With DFT (r2SCAN), we obtain for the (0 1 0) face of Sr2Fe2O5 (space group Pbam) a surface formation energy of 1.08 J/m². With DFT (r2SCAN), we obtain for the (131) surface of TaW2B (space group Cmcm) a surface formation energy of 3.65 J/m². With DFT (r2SCAN), we obtain for the (10-14) face of MgZn2O3 (space group R3m) a surface formation energy of 1.46 J/m². Calculations on the (0001) surface of W2PN (space group P-6m2) with DFT (r2SCAN) yield a surface formation energy of 1.67 J/m². With DFT (r2SCAN), we obtain for the (11-21) face of GaP (gallium phosphide) (space group P6_3/mmc) a surface formation energy of 0.10 J/m². In experiments on GaP (zinc-blende, F-43m), the surface energy is 1.9 J/m² ((110) face). Calculations on the (1 0 0) face of FeSbO3 (space group Cmc2_1) with r2SCAN+U yield a surface formation energy of 0.73 J/m². With r2SCAN+rVV10, we obtain for the (22-1) surface of TlSmW2O8 (space group C2/c) a surface formation energy of 0.97 J/m². Calculations on the (10-14) face of Sc4TiTaMo4C10 (space group R-3m) with DFT (r2SCAN) yield a surface formation energy of 2.34 J/m². Calculations on the (0 2 1) face of ZnSiSbAs (space group Cc) with DFT (r2SCAN) (remark: may be polar) yield a surface formation energy of 0.78 J/m². Calculations on the (11-21) surface of Ba2Ge (space group P-62m) with DFT (r2SCAN) yield a surface formation energy of 0.50 J/m². Calculations on the (2 1 0) face of (SF3)(BF4) (trifluorosulfonium tetrafluoroborate) (space group P-4) with r2SCAN+rVV10 yield a surface formation energy of 0.08 J/m². Calculations on the (010) surface of Zn2IBr5 (space group C2) with DFT (r2SCAN) yield a surface formation energy of 0.17 J/m².